Computed values

PET-OMAD-S (machine-learned potential) predicts that half-Heusler TaRuSb has a longitudinal sound velocity vl (polycrystalline) of 4.797 km/s, a transverse wave speed cT in a polycrystalline solid of 2.226 km/s and an elastic Debye temperature θD of 279.1 K.